Compound, Space group, System, Method, Calculated energy gap [eV]
AlIn3N4, "C2/m, monoclinic", -, SCAN, 0.7
Ta2LiRbO6, "Fm-3m, cubic", at 2.5 GPa, GLLB-SC, 4.5
AsMnO3, "I4mm, tetragonal", on the lattice of SbMnO3, rev-vdW-DF2, 0.0
germanium nitride, "I-43d, cubic", -, PBEsol+D3(BJ), 1.6